Computed values

r2SCAN meta-GGA predicts that a neutral H interstitial defect (H_{i}) in triclinic LaAu10Ag2 (P-1, #2) (vs. pure elements, 26 atoms/cell) has a defect formation energy of 0.72 eV.
r2SCAN meta-GGA gives Sr5Ir3O12 (P-62m) an a-axis length of 9.844 angstrom and a c lattice constant of 3.269 angstrom.
DFT (PBEsol) gives the (010) surface of V2Ru (Cmcm) (12.6 Å film) a surface energy σ of 2.67 J/m².
N12 predicts that the (110) surface plane of tetragonal ScAg2Zn (P4mm, #99) (film thickness 7.0 Å) has an electron work function of 3.49 eV.
r2SCAN+SOC predicts that Ge substituting for Sb in Ti6CSb (R-3) (1 in 4) has a DOS within ~0.4 eV of EF of 0.719 states/eV per atom.
DFT (PBEsol) predicts that tetragonal Sn3PbF12 (P4/mmm, #123) (remark: doubtful: the cell's symmetry or starting geometry may have kept it from a lower structure) has a hole effective mass (harmonic mean over directions) of 0.509 m_e.
r2SCAN meta-GGA gives a Sn-for-Al substitution (SnAl) (site 1 of 4) in orthorhombic InAl4P2As3 (Imm2, #44) (substituted fraction x = 1/12) an a-axis length of 4.033 angstrom, a b lattice parameter of 4.059 angstrom, a c lattice constant of 28.53 angstrom, an average distance from the dopant site to its 4 nearest neighbors of 2.632 angstrom and a volumetric strain based on volume per atom of 1.975 %.
r2SCAN meta-GGA predicts that a Se-for-As substitution (SeAs) (site 1 of 2) in hexagonal Al3PAs2 (P6_3mc, #186) (substituted fraction x = 1/16) (remark: doubtful) has an energy of substitution of 0.72 eV.